Computed values

At the optB88-vdW level, Ti2PdPtGe2 (space group P-4m2) shows an excess enthalpy over a mechanical mixture of F-43m TiPtGe and F-43m TiPdGe of 0.783 meV/atom.